Relaxed structures from a DFT study of these cases:
- an O vacancy with added NH near the interface of amorphous La2O3 on amorphous SiO2
- an O vacancy near the interface of amorphous La2O3 on amorphous SiO2

They can include metastable forms and reference structures, such as a clean host or a free molecule. Learned potentials proposed many of the starting structures, and made any amorphous part.

A periodic cell (HLa36NO123Si35, charge +5, net moment 1 μB), relaxed in r2SCAN:
196
Lattice="11 0 0 0 11 0 0 0 26.0342" pbc="T T T"
Si 1.349 3.815 0.02
O 4.423 5.918 0.24
O 0.709 8.172 0.185
O 5.733 8.18 0.198
La 1.175 0.663 0.337
La 10.34 6.225 0.522
O 7.239 0.016 0.617
O 2.768 3.324 0.683
La 8.639 2.948 0.83
O 9.79 0.437 0.933
O 0.092 3.421 1
O 2.825 10.066 0.978
La 2.616 7.283 1.166
O 5.754 3.484 1.758
O 8.909 5.107 2.062
La 7.183 9.054 2.281
O 5.232 10.425 2.304
O 0.808 6.128 2.429
O 1.167 0.776 2.675
La 3.376 3.883 2.935
O 8.465 2.425 3.096
La 6.135 1.409 3.187
La 6.944 5.223 3.295
O 2.857 8.035 3.318
La 3.008 10.441 3.292
La 10.098 0.098 3.433
O 9.391 8.745 3.385
La 10.557 4.114 3.631
O 3.738 1.852 3.703
O 6.492 7.57 3.937
O 7.625 10.733 4.091
La 0.42 7.703 4.197
O 4.798 5.143 4.316
O 1.777 3.897 4.635
O 0.751 10.055 4.945
O 10.561 2.001 5.04
La 4.294 7.369 5.097
La 1.829 1.676 5.364
O 7.636 4.486 5.369
O 10.579 5.716 5.353
O 6.037 1.849 5.534
La 7.789 8.916 5.697
La 8.358 1.894 5.827
O 3.454 10.627 5.791
O 1.959 7.509 6.046
La 5.52 4.026 6.434
La 1.678 5.23 6.693
O 5.599 8.512 6.858
O 4.043 5.787 7.033
La 5.322 0.129 7.112
La 1.809 9.611 7.078
La 8.995 5.62 7.169
O 7.804 10.833 7.161
O 9.011 8.049 7.413
O 2.042 2.787 7.454
O 8.895 3.176 7.702
O 6.682 5.261 8.201
O 0.171 10.994 8.198
O 5.462 2.394 8.318
O 0.014 5.059 8.327
La 5.152 6.988 8.627
La 10.878 2.348 8.71
O 3.631 10.915 8.787
La 9.278 9.956 8.939
O 2.704 8.053 9.097
La 3.381 2.31 9.364
La 7.383 3.277 9.461
O 9.066 1.436 9.986
O 2.957 6.066 10.109
N 2.299 7.231 10.106
H 0.603 8.16 10.168
O 10.695 8.319 10.456
O 1.013 3.325 10.579
La 0.219 5.489 10.556
O 8.825 4.923 10.682
La 3.076 9.942 10.83
O 5.069 7.762 11.022
O 2.618 1.065 11.151
O 4.146 3.669 11.384
O 8.537 9.841 11.376
O 6.683 2.572 11.717
La 8.734 1.185 12.172
La 6.527 9.041 12.172
O 4.963 10.755 12.251
Si 5.36 3.225 12.376
La 1.934 2.595 12.608
La 4.058 6.161 12.563
La 8.123 5.241 12.742
La 10.244 8.745 12.8
O 10.444 6.189 12.919
O 1.687 9.422 12.903
O 1.804 5.1 13.007
O 0.108 1.253 13.079
O 5.78 4.652 13.053
O 4.661 2.166 13.445
O 9.083 3.252 13.406
O 8.168 7.712 13.513
Si 4.751 0.544 13.649
Si 0.56 5.584 13.94
O 5.699 7.517 13.9
O 9.437 10.632 14.048
O 3.295 0.152 14.253
Si 2.145 9.986 14.355
Si 10.652 0.599 14.507
O 6.056 0.155 14.558
O 10.948 4.36 14.835
Si 7.075 7.647 14.758
Si 9.657 3.339 14.918
O 1.02 6.822 14.899
O 0.877 10.693 15.114
O 2.774 8.73 15.184
O 3.559 6.136 15.331
O 10.158 1.879 15.417
O 7.5 6.377 15.647
O 7.168 9.022 15.589
Si 2.365 7.252 15.7
O 8.404 3.975 15.758
Si 6.604 10.49 15.969
O 5.714 4.583 16.164
Si 7.289 4.973 16.436
Si 4.274 5.222 16.558
O 7.757 0.379 16.663
O 3.157 4.107 16.924
O 5.342 10.351 16.952
O 2.161 7.244 17.289
O 0.923 2.789 17.719
O 4.513 6.267 17.773
Si 8.231 1.098 18.044
O 7.61 5.101 18.011
O 9.838 1.265 18.122
O 7.52 2.548 18.183
Si 2.358 3.396 18.156
Si 3.388 7.296 18.369
O 3.921 8.79 18.474
Si 5.126 9.836 18.474
O 3.332 2.23 18.692
Si 10.718 2.466 18.769
Si 8.108 3.862 18.942
O 9.723 3.743 18.972
O 6.486 9.112 19.022
O 1.948 4.457 19.312
O 4.749 0.105 19.392
O 7.79 0.301 19.362
O 2.918 6.811 19.807
Si 3.652 1.173 19.869
Si 7.522 9.869 20.018
O 0.332 2.085 20.222
O 2.319 0.379 20.329
O 8.935 9.149 20.323
O 7.509 3.98 20.439
Si 2.463 5.424 20.485
Si 0.998 0.908 21.114
O 4.256 2.031 21.119
O 3.735 4.691 21.152
O 0.26 8.179 21.157
O 10.886 10.763 21.293
Si 10.154 9.335 21.385
O 6.704 10.105 21.394
O 1.384 5.846 21.628
Si 4.274 3.413 21.938
Si 7.322 3.797 22.015
Si 1.253 7.383 22.147
O 2.787 7.984 22.198
O 1.546 1.485 22.532
O 5.756 3.756 22.471
O 7.938 2.397 22.584
O 7.938 5.078 22.79
O 9.494 9.205 22.864
Si 6.208 10.034 22.884
O 4.658 9.613 23.147
O 3.416 3.237 23.328
Si 3.765 8.27 23.421
O 6.321 0.481 23.625
O 0.706 7.607 23.666
O 7.053 8.943 23.732
Si 2.349 2.062 23.794
Si 7.47 1.62 23.926
O 4.769 7.096 23.9
Si 8.608 8.641 24.053
Si 8.101 5.579 24.303
O 8.804 7.06 24.345
O 8.75 0.865 24.608
O 0.749 10.251 24.579
O 1.211 2.792 24.745
O 3.215 1.121 24.793
O 2.862 8.59 24.757
Si 1.157 8.748 24.768
O 6.879 2.607 25.054
O 6.644 5.767 25.07
O 9.028 4.669 25.221
Si 5.428 6.843 25.386
O 8.937 9.323 25.505
La 4.89 3.687 25.581
O 1.381 5.382 25.748
La 4.725 10.44 25.917
Si 8.681 10.888 25.929

A periodic cell (HLa36NO123Si35, charge +6), relaxed in r2SCAN:
196
Lattice="11 0 0 0 11 0 0 0 26.0342" pbc="T T T"
Si 1.364 3.827 0.016
O 0.708 8.188 0.189
O 5.741 8.204 0.204
La 1.174 0.675 0.334
O 4.437 5.941 0.268
La 10.354 6.228 0.493
O 7.245 0.042 0.626
O 2.784 3.333 0.676
La 8.639 2.959 0.815
O 9.796 0.441 0.94
O 0.103 3.445 0.999
O 2.828 10.081 0.98
La 2.622 7.313 1.16
O 5.769 3.521 1.769
O 8.917 5.126 2.059
La 7.171 9.081 2.263
O 5.238 10.448 2.302
O 0.815 6.144 2.425
O 1.171 0.804 2.69
La 3.397 3.928 2.91
O 8.493 2.433 3.092
La 6.138 1.437 3.175
La 6.947 5.251 3.275
O 2.85 8.061 3.33
La 3.023 10.466 3.276
La 10.094 0.134 3.428
O 9.381 8.769 3.449
La 10.574 4.128 3.592
O 3.748 1.894 3.684
O 6.489 7.601 3.935
O 7.623 10.774 4.097
La 0.424 7.716 4.18
O 4.801 5.176 4.33
O 1.801 3.939 4.631
O 0.75 10.084 4.959
O 10.574 2.029 5.054
La 4.298 7.4 5.095
La 1.851 1.717 5.325
O 10.591 5.728 5.338
O 7.623 4.481 5.357
O 6.025 1.871 5.545
La 7.814 8.941 5.658
La 8.355 1.925 5.805
O 3.461 10.669 5.782
O 1.939 7.532 6.078
La 5.502 4.04 6.416
La 1.662 5.24 6.674
O 5.617 8.552 6.846
La 1.783 9.666 7.021
La 5.328 0.15 7.105
La 8.988 5.612 7.122
O 4.077 5.864 7.066
O 7.812 10.854 7.162
O 2.037 2.798 7.459
O 8.924 8.033 7.459
O 8.886 3.177 7.716
O 6.707 5.262 8.176
O 5.436 2.415 8.332
O 10.987 5.064 8.32
O 0.156 10.951 8.263
La 5.309 7.022 8.585
La 10.864 2.319 8.694
O 3.615 10.885 8.802
La 9.223 9.949 8.931
O 2.61 7.928 9.126
La 3.371 2.344 9.367
La 7.365 3.275 9.473
N 2.206 6.842 9.654
O 3.055 5.946 9.771
H 0.538 8.231 9.939
O 9.032 1.444 10
O 10.742 8.188 10.476
O 0.947 3.32 10.59
La 0.014 5.455 10.569
O 8.706 4.963 10.748
La 3.077 10.003 10.849
O 4.919 7.736 11.08
O 2.638 1.096 11.169
O 4.122 3.687 11.418
O 8.51 9.801 11.36
O 6.668 2.603 11.749
La 8.7 1.161 12.18
La 6.502 8.996 12.156
O 4.989 10.752 12.233
Si 5.326 3.218 12.407
La 1.881 2.625 12.608
La 4.077 6.178 12.762
La 10.231 8.724 12.796
La 8.071 5.196 12.865
O 1.712 9.338 12.876
O 0.112 1.187 13.049
O 1.795 5.15 12.982
O 10.396 6.172 12.977
O 5.737 4.623 13.145
O 9.133 3.219 13.389
O 4.636 2.138 13.456
O 8.15 7.726 13.512
Si 4.752 0.518 13.646
O 5.704 7.52 13.95
Si 0.554 5.576 13.954
O 9.421 10.6 14.036
O 3.3 0.084 14.225
Si 2.154 9.919 14.333
O 6.06 0.122 14.548
Si 10.655 0.548 14.485
O 0.006 4.297 14.814
Si 7.098 7.661 14.789
Si 9.696 3.299 14.909
O 1.012 6.783 14.946
O 0.868 10.612 15.072
O 2.784 8.672 15.173
O 10.184 1.833 15.4
O 3.564 6.107 15.364
O 7.534 6.357 15.624
O 7.191 9.019 15.632
O 8.433 3.972 15.716
Si 2.359 7.219 15.74
Si 6.609 10.493 15.98
O 5.746 4.582 16.187
Si 7.327 4.962 16.441
Si 4.301 5.202 16.599
O 7.757 0.402 16.652
O 3.189 4.087 16.953
O 5.345 10.355 16.956
O 2.171 7.226 17.325
O 0.938 2.783 17.718
O 4.534 6.266 17.795
Si 8.239 1.107 18.04
O 7.667 5.107 18.005
O 9.846 1.267 18.113
O 7.538 2.564 18.177
Si 2.364 3.393 18.181
Si 3.408 7.291 18.398
O 3.929 8.789 18.476
Si 5.133 9.837 18.48
O 3.333 2.237 18.741
Si 10.734 2.457 18.772
O 9.746 3.736 18.99
Si 8.134 3.866 18.953
O 6.494 9.113 19.024
O 1.934 4.477 19.307
O 4.76 0.105 19.396
O 7.792 0.305 19.351
O 2.947 6.806 19.836
Si 3.664 1.161 19.898
Si 7.527 9.876 20.018
O 0.355 2.07 20.217
O 8.938 9.155 20.327
O 2.337 0.357 20.355
O 7.516 3.991 20.439
Si 2.462 5.419 20.496
Si 1.009 0.897 21.122
O 3.724 4.659 21.146
O 4.278 2.004 21.155
O 0.258 8.174 21.163
O 10.893 10.76 21.303
Si 10.157 9.336 21.389
O 6.709 10.124 21.393
O 1.39 5.847 21.643
Si 4.282 3.401 21.947
Si 7.324 3.811 22.016
Si 1.253 7.385 22.154
O 2.784 7.994 22.206
O 1.549 1.492 22.535
O 5.759 3.771 22.478
O 7.938 2.411 22.589
O 7.937 5.095 22.789
O 9.498 9.212 22.87
Si 6.214 10.037 22.881
O 4.662 9.621 23.152
O 3.428 3.238 23.343
Si 3.763 8.282 23.426
O 6.333 0.479 23.636
O 0.706 7.614 23.674
O 7.052 8.937 23.723
Si 2.352 2.066 23.795
Si 7.471 1.631 23.928
O 4.76 7.107 23.918
Si 8.607 8.649 24.054
Si 8.099 5.593 24.301
O 8.811 7.069 24.357
O 8.757 0.894 24.622
O 0.74 10.265 24.586
O 1.215 2.798 24.748
O 3.209 1.118 24.796
O 2.859 8.613 24.761
Si 1.153 8.763 24.768
O 6.87 2.614 25.057
O 6.645 5.784 25.075
O 9.024 4.674 25.216
Si 5.434 6.864 25.398
O 8.924 9.339 25.507
La 4.895 3.719 25.558
O 1.404 5.394 25.745
La 4.723 10.464 25.893
Si 8.684 10.904 25.931

A periodic cell (HLa36NO123Si35, charge +4), relaxed in r2SCAN:
196
Lattice="11 0 0 0 11 0 0 0 26.0342" pbc="T T T"
Si 1.158 3.967 0.03
O 4.427 5.916 0.048
O 5.833 8.142 0.137
La 1.164 0.803 0.35
O 0.869 8.221 0.286
O 2.656 3.8 0.699
O 7.23 10.983 0.671
La 8.65 3.008 0.803
La 10.058 6.631 0.758
O 9.783 0.49 0.92
O 2.888 10.387 0.92
O 0.068 3.261 1.027
La 2.504 6.828 1.151
O 5.583 3.341 1.746
O 8.82 5.118 2.083
La 7.148 8.845 2.273
O 5.229 10.219 2.342
O 0.647 6 2.466
O 1.143 0.738 2.715
O 9.524 8.506 2.735
La 3.347 3.614 2.982
O 8.277 2.492 3.076
La 6.149 1.239 3.151
O 2.786 7.849 3.24
La 2.969 10.298 3.23
La 10.066 10.904 3.339
La 6.9 5.005 3.363
La 10.501 4.027 3.619
O 3.751 1.591 3.698
O 6.508 7.407 3.999
O 7.72 10.509 4.07
La 0.395 7.594 4.203
O 4.708 4.999 4.307
O 1.684 3.707 4.621
O 10.433 1.852 4.946
O 0.588 9.887 4.899
La 4.22 7.226 5.061
La 1.66 1.468 5.377
O 10.521 5.61 5.362
O 6.017 1.727 5.484
O 7.586 4.386 5.452
La 7.608 8.803 5.843
O 3.302 10.489 5.792
La 8.316 1.777 5.858
O 1.943 7.401 6.027
La 5.47 3.917 6.472
La 1.633 5.075 6.641
O 5.466 8.417 6.859
O 3.961 5.645 7.009
La 5.196 0.059 7.09
La 8.956 5.529 7.231
La 1.772 9.457 7.176
O 7.674 10.735 7.214
O 1.98 2.674 7.421
O 8.958 7.968 7.435
O 8.871 3.086 7.706
O 0.105 10.993 8.056
O 6.591 5.172 8.226
O 5.423 2.278 8.291
O 0.02 4.962 8.308
La 10.861 2.335 8.742
La 4.967 6.882 8.666
O 3.543 10.831 8.747
La 9.276 9.946 8.951
O 2.62 8.047 9.204
La 3.326 2.209 9.366
La 7.342 3.195 9.458
O 9.073 1.37 9.995
H 0.66 8.124 10.159
O 2.973 5.978 10.254
N 2.303 7.242 10.39
O 10.773 8.439 10.401
O 1.123 3.273 10.548
La 0.444 5.496 10.504
O 8.833 4.845 10.573
La 3.106 9.804 10.857
O 5.163 7.767 10.952
O 2.633 0.975 11.165
O 4.192 3.579 11.32
O 8.594 9.839 11.386
O 6.727 2.528 11.718
La 6.575 9.031 12.143
La 8.771 1.184 12.197
Si 5.402 3.216 12.342
O 5.018 10.742 12.268
La 4.037 6.182 12.457
La 2.021 2.547 12.602
La 8.172 5.256 12.6
O 10.51 6.185 12.833
La 10.3 8.742 12.761
O 5.817 4.67 12.954
O 1.835 5.044 13.026
O 1.666 9.503 12.95
O 0.121 1.337 13.103
O 4.712 2.178 13.441
O 9.045 3.282 13.414
O 8.217 7.704 13.501
Si 4.808 0.555 13.648
Si 0.58 5.584 13.906
O 5.736 7.558 13.88
O 9.522 10.635 14.056
O 3.353 0.183 14.269
Si 2.167 10.057 14.385
Si 10.689 0.654 14.526
O 6.111 0.199 14.572
Si 7.112 7.663 14.735
O 10.91 4.422 14.837
O 1.046 6.848 14.843
Si 9.635 3.383 14.916
O 2.775 8.783 15.2
O 0.947 10.822 15.166
O 3.573 6.188 15.328
O 10.144 1.924 15.425
O 7.219 9.047 15.566
O 7.514 6.421 15.673
Si 2.371 7.292 15.673
O 8.398 3.995 15.791
Si 6.67 10.514 15.963
O 5.715 4.634 16.174
Si 7.294 5.013 16.44
O 7.835 0.402 16.645
Si 4.283 5.292 16.558
O 3.163 4.186 16.951
O 5.43 10.392 16.978
O 2.156 7.295 17.267
O 0.943 2.866 17.753
O 4.518 6.345 17.771
Si 8.28 1.133 18.026
O 7.604 5.13 18.024
O 9.884 1.311 18.144
O 7.552 2.572 18.177
Si 2.38 3.47 18.184
Si 3.384 7.375 18.344
O 3.926 8.869 18.447
Si 5.154 9.891 18.491
O 3.353 2.291 18.694
Si 10.742 2.524 18.798
Si 8.116 3.893 18.944
O 9.733 3.789 18.995
O 6.481 9.145 19.096
O 7.822 0.325 19.33
O 4.77 0.17 19.399
O 1.981 4.514 19.363
O 2.899 6.911 19.786
Si 3.689 1.253 19.882
Si 7.548 9.926 20.04
O 0.354 2.146 20.254
O 2.365 0.467 20.378
O 7.516 3.994 20.444
O 8.961 9.208 20.358
Si 2.515 5.521 20.496
O 4.298 2.142 21.11
O 3.846 4.827 21.099
Si 1.035 0.982 21.155
O 0.264 8.212 21.21
O 10.944 10.812 21.312
Si 10.187 9.398 21.416
O 6.757 10.243 21.416
O 1.467 5.92 21.679
Si 4.32 3.537 21.913
Si 7.368 3.814 22.026
Si 1.29 7.456 22.201
O 2.807 8.095 22.196
O 5.8 3.821 22.492
O 1.563 1.564 22.582
O 7.956 2.394 22.577
O 8.069 5.046 22.8
O 9.529 9.305 22.894
Si 6.22 10.144 22.888
O 4.671 9.712 23.116
O 3.382 3.421 23.254
Si 3.814 8.352 23.401
O 6.274 0.582 23.649
O 0.788 7.694 23.729
O 7.077 9.073 23.743
Si 2.354 2.25 23.804
O 4.855 7.183 23.788
Si 7.476 1.661 23.94
Si 8.622 8.711 24.049
Si 8.169 5.612 24.301
O 8.799 7.126 24.28
O 8.71 0.839 24.62
O 1.194 2.965 24.733
O 0.842 10.297 24.655
O 2.975 8.634 24.79
O 3.278 1.422 24.853
Si 1.272 8.8 24.861
O 6.673 5.765 24.978
O 6.937 2.688 25.051
O 9.077 4.811 25.324
Si 5.476 6.853 25.277
O 8.967 9.327 25.53
La 4.844 3.646 25.57
O 0.935 5.516 25.777
La 4.767 10.418 25.928
Si 8.665 10.889 25.967

A periodic cell (HLa36NO123Si35, charge +6), relaxed in HSE06:
196
Lattice="11 0 0 0 11 0 0 0 26.0342" pbc="T T T"
Si 1.374 3.809 0.04
O 0.713 8.152 0.17
O 5.744 8.217 0.209
La 1.178 0.632 0.331
O 4.43 5.967 0.27
La 10.363 6.206 0.495
O 7.247 0.014 0.636
O 2.799 3.343 0.701
La 8.665 2.949 0.819
O 9.796 0.437 0.945
O 0.113 3.429 1.021
O 2.834 10.043 0.988
La 2.608 7.314 1.172
O 5.734 3.539 1.801
O 8.926 5.109 2.066
La 7.155 9.095 2.285
O 5.232 10.464 2.303
O 0.796 6.169 2.429
O 1.172 0.725 2.673
La 3.413 3.901 2.933
O 8.455 2.438 3.078
La 6.137 1.438 3.18
La 6.952 5.241 3.272
O 2.853 8.055 3.342
La 3.026 10.452 3.274
La 10.098 0.11 3.426
O 9.378 8.772 3.489
La 10.57 4.136 3.593
O 3.731 1.873 3.694
O 6.481 7.588 3.926
O 7.609 10.768 4.08
La 0.42 7.713 4.189
O 4.812 5.161 4.332
O 1.792 3.931 4.628
O 10.559 2.011 5.002
O 0.743 10.068 4.971
La 4.298 7.364 5.087
La 1.835 1.716 5.318
O 7.636 4.489 5.348
O 10.6 5.724 5.33
O 6.042 1.877 5.534
La 7.787 8.941 5.655
La 8.359 1.92 5.796
O 3.422 10.723 5.811
O 1.933 7.523 6.087
La 5.532 4.048 6.408
La 1.655 5.232 6.661
O 5.592 8.545 6.826
O 4.083 5.843 7.049
La 1.767 9.66 7
La 5.318 0.165 7.093
La 8.993 5.613 7.097
O 7.796 10.848 7.148
O 8.895 8.027 7.434
O 2.013 2.779 7.456
O 8.9 3.165 7.697
O 6.721 5.267 8.16
O 5.444 2.435 8.306
O 10.979 5.085 8.29
O 0.141 10.934 8.258
La 5.31 7.007 8.562
La 10.864 2.305 8.699
O 3.674 10.926 8.83
La 9.207 9.943 8.905
O 2.591 7.98 9.196
La 3.388 2.352 9.334
La 7.381 3.275 9.45
O 3.041 5.988 9.729
N 2.206 6.882 9.675
O 9.037 1.451 9.984
H 0.523 8.273 9.979
O 10.692 8.174 10.445
La 10.986 5.469 10.526
O 0.918 3.349 10.57
O 8.704 4.949 10.754
La 3.096 10.063 10.857
O 2.625 1.129 11.131
O 5.006 7.639 11.071
O 8.484 9.797 11.332
O 4.119 3.689 11.402
O 6.623 2.508 11.659
La 6.503 8.959 12.143
La 8.692 1.162 12.152
O 4.986 10.702 12.276
Si 5.332 3.176 12.357
La 1.872 2.662 12.566
La 4.131 6.124 12.758
La 10.215 8.733 12.758
La 8.094 5.221 12.86
O 10.425 6.188 12.939
O 1.667 9.394 12.852
O 1.824 5.16 12.986
O 0.104 1.269 13.051
O 5.795 4.57 13.081
O 4.625 2.122 13.419
O 9.022 3.197 13.406
O 8.165 7.729 13.516
Si 4.744 0.512 13.664
Si 0.561 5.573 13.929
O 5.734 7.48 13.938
O 9.445 10.621 13.972
O 3.288 0.081 14.228
Si 2.123 9.937 14.317
Si 10.652 0.583 14.461
O 6.035 0.171 14.595
O 10.974 4.274 14.729
Si 7.112 7.668 14.791
Si 9.656 3.296 14.894
O 0.996 6.742 14.969
O 2.733 8.664 15.129
O 0.858 10.653 15.061
O 10.147 1.838 15.396
O 3.563 6.115 15.364
O 7.174 9.047 15.597
O 8.444 4.009 15.736
O 7.552 6.393 15.66
Si 2.345 7.215 15.731
Si 6.6 10.51 15.999
O 5.755 4.62 16.184
Si 7.335 4.99 16.458
Si 4.303 5.218 16.601
O 7.758 0.403 16.672
O 3.205 4.09 16.958
O 5.354 10.347 16.988
O 2.176 7.251 17.315
O 0.944 2.789 17.729
O 4.529 6.279 17.794
O 7.665 5.109 18.025
Si 8.247 1.11 18.055
O 9.852 1.275 18.127
O 7.55 2.565 18.199
Si 2.38 3.382 18.178
Si 3.403 7.3 18.396
O 3.932 8.79 18.497
Si 5.136 9.834 18.509
O 3.339 2.211 18.714
Si 10.741 2.464 18.782
O 9.756 3.743 18.995
Si 8.146 3.87 18.967
O 6.494 9.11 19.055
O 1.97 4.452 19.32
O 4.757 0.099 19.424
O 7.8 0.3 19.357
O 2.939 6.798 19.826
Si 3.66 1.165 19.898
Si 7.536 9.879 20.032
O 0.354 2.077 20.229
O 8.949 9.163 20.333
O 2.333 0.373 20.367
O 7.543 3.992 20.459
Si 2.463 5.418 20.5
Si 1.009 0.909 21.137
O 4.262 2.033 21.14
O 3.709 4.68 21.199
O 0.281 8.198 21.153
O 10.894 10.773 21.321
Si 10.169 9.343 21.391
O 6.726 10.134 21.408
O 1.374 5.856 21.622
Si 4.28 3.408 21.962
Si 7.328 3.818 22.031
Si 1.265 7.391 22.137
O 2.801 7.981 22.201
O 5.761 3.774 22.468
O 1.553 1.498 22.552
O 7.931 2.424 22.625
O 7.928 5.103 22.809
O 9.511 9.193 22.867
Si 6.224 10.038 22.891
O 4.674 9.617 23.157
O 3.454 3.209 23.372
Si 3.774 8.278 23.422
O 6.338 0.474 23.653
O 0.72 7.607 23.655
O 7.067 8.937 23.722
Si 2.364 2.05 23.817
O 4.776 7.113 23.92
Si 7.457 1.639 23.956
Si 8.618 8.648 24.054
Si 8.093 5.6 24.319
O 8.813 7.071 24.376
O 0.75 10.239 24.597
O 8.748 0.915 24.652
O 3.2 1.09 24.819
O 1.232 2.777 24.779
O 2.867 8.597 24.754
Si 1.165 8.738 24.76
O 6.85 2.608 25.092
O 6.642 5.795 25.095
O 9.008 4.678 25.235
Si 5.434 6.88 25.405
O 8.938 9.349 25.496
La 4.9 3.746 25.598
O 1.397 5.373 25.765
La 4.72 10.45 25.908
Si 8.682 10.9 25.94

A periodic cell (HLa36NO123Si35, charge +6), relaxed in HSE06:
196
Lattice="11 0 0 0 11 0 0 0 26.0342" pbc="T T T"
Si 1.329 3.848 -0.001
O 5.765 8.168 0.143
O 4.43 5.915 0.161
O 0.73 8.214 0.24
La 1.229 0.739 0.343
La 10.29 6.278 0.487
O 7.254 10.997 0.613
La 8.684 2.94 0.715
O 2.747 3.415 0.693
O 9.811 0.455 0.892
O 0.092 3.395 0.973
O 2.938 10.259 0.961
La 2.581 7.14 1.085
O 5.645 3.45 1.78
O 8.927 5.142 1.996
La 7.209 8.922 2.124
O 0.805 6.098 2.37
O 5.353 10.268 2.407
O 1.245 0.757 2.686
O 8.336 2.576 2.935
La 3.444 3.717 2.955
La 6.24 1.307 3.23
O 2.86 8.018 3.192
La 7.028 4.971 3.253
La 3.069 10.434 3.256
O 9.44 8.652 3.362
La 10.164 10.979 3.367
La 10.585 4.036 3.535
O 3.843 1.722 3.717
O 6.572 7.402 3.705
La 0.474 7.615 4.133
O 7.844 10.801 4.136
O 4.798 5.054 4.436
O 1.768 3.757 4.587
La 4.404 7.319 4.758
O 10.503 1.853 4.885
O 0.793 9.953 4.957
O 10.635 5.661 5.209
O 7.735 4.277 5.349
La 1.778 1.578 5.366
La 7.844 8.871 5.516
O 6.118 1.725 5.611
La 8.439 1.778 5.927
O 3.398 10.757 5.935
O 2.259 7.324 5.993
La 5.59 3.89 6.426
O 5.659 8.373 6.472
La 1.704 5.111 6.629
La 9.065 5.512 7.014
La 1.909 9.393 7.043
O 7.786 10.683 7.221
La 5.29 0.033 7.251
O 8.93 7.918 7.267
O 1.863 2.627 7.515
O 9.188 3.01 7.787
O 3.877 5.046 7.754
O 6.813 5.213 8.017
O 0.081 5.463 8.193
O 5.415 2.3 8.364
La 5.46 7.097 8.378
O 3.702 9.723 8.665
La 8.825 9.493 9
O 0.64 10.403 8.956
La 0.121 1.913 9.089
La 3.465 3.176 9.216
La 7.575 3.24 9.418
O 6.804 8.418 9.662
O 2.503 6.939 9.888
H 0.167 8.867 9.951
O 9.114 1.514 10.185
La 10.974 5.674 10.398
O 2.424 1.381 10.526
O 1.02 3.625 10.545
O 10.698 8.21 10.506
La 2.539 10.213 10.531
O 8.728 4.996 10.652
N 3.121 6.812 10.921
O 4.34 7.181 10.909
O 4.111 3.867 11.527
O 8.455 9.88 11.515
O 6.641 2.641 11.594
La 6.433 8.916 11.802
O 4.885 10.622 12.148
La 8.58 1.154 12.293
La 1.918 2.655 12.435
Si 5.362 3.219 12.368
La 8.119 5.231 12.762
La 10.14 8.757 12.836
O 10.479 6.175 12.927
O 1.514 9.533 12.87
O 0.135 1.393 13.089
O 5.838 4.507 13.248
O 4.616 2.059 13.26
La 4.019 5.904 13.253
O 8.999 3.249 13.429
O 1.787 4.925 13.402
O 8.052 7.685 13.396
Si 4.713 0.44 13.527
O 5.607 7.517 13.817
O 9.509 10.688 14.038
O 3.25 0.141 14.14
Si 0.46 5.572 14.083
Si 2.057 10.047 14.306
O 5.976 0.154 14.523
Si 10.677 0.705 14.503
Si 6.995 7.674 14.659
Si 9.495 3.363 14.967
O 10.655 4.506 15.004
O 0.905 6.844 15.019
O 2.632 8.773 15.147
O 0.896 10.833 15.143
O 10.077 1.926 15.425
O 7.11 9.029 15.506
O 3.444 6.279 15.567
O 7.393 6.381 15.552
O 8.163 3.927 15.735
Si 2.197 7.382 15.827
Si 6.499 10.47 15.934
O 5.55 4.733 16.271
Si 7.167 5.023 16.427
O 7.613 0.373 16.676
Si 4.143 5.335 16.786
O 5.237 10.242 16.907
O 3.017 4.227 17.056
O 2.033 7.464 17.408
O 0.837 2.811 17.76
Si 8.133 1.113 18.032
O 7.563 5.134 17.984
O 4.358 6.37 17.989
O 9.741 1.278 18.092
O 7.434 2.569 18.168
Si 2.236 3.438 18.248
Si 3.229 7.427 18.524
Si 5.074 9.874 18.48
O 3.266 2.298 18.708
O 3.838 8.881 18.677
Si 10.623 2.451 18.783
Si 8.033 3.881 18.919
O 9.64 3.733 18.991
O 6.449 9.153 18.992
O 4.758 0.214 19.317
O 7.737 0.334 19.375
O 1.808 4.449 19.441
Si 3.645 1.236 19.856
O 2.667 6.87 19.896
Si 7.483 9.889 20.001
O 0.249 2.038 20.221
O 2.332 0.423 20.333
O 8.905 9.185 20.307
O 7.423 4.008 20.408
Si 2.35 5.445 20.574
Si 0.991 0.907 21.109
O 4.254 2.103 21.096
O 3.697 4.763 21.145
O 0.178 8.126 21.196
O 10.932 10.717 21.291
Si 10.125 9.337 21.371
O 6.643 10.081 21.371
O 1.339 5.839 21.786
Si 4.255 3.482 21.916
Si 7.287 3.829 21.985
Si 1.192 7.401 22.214
O 2.712 8.04 22.24
O 1.534 1.504 22.525
O 5.73 3.822 22.465
O 7.892 2.425 22.561
O 7.953 5.096 22.738
O 9.451 9.263 22.847
Si 6.178 10.042 22.865
O 4.627 9.645 23.172
O 3.395 3.289 23.301
Si 3.728 8.304 23.431
O 6.309 0.49 23.598
O 0.66 7.678 23.729
O 7.027 8.966 23.722
Si 2.353 2.099 23.768
Si 7.443 1.636 23.898
O 4.745 7.127 23.858
Si 8.583 8.667 24.024
Si 8.1 5.601 24.245
O 8.786 7.088 24.307
O 8.724 0.893 24.597
O 0.772 10.304 24.646
O 1.22 2.819 24.734
O 3.245 1.198 24.78
O 2.858 8.605 24.797
Si 1.156 8.8 24.822
O 6.854 2.607 25.039
O 6.638 5.77 24.997
O 9.03 4.711 25.177
Si 5.434 6.845 25.319
O 8.928 9.333 25.483
La 4.866 3.679 25.564
O 1.31 5.408 25.712
La 4.769 10.455 25.873
Si 8.691 10.902 25.906
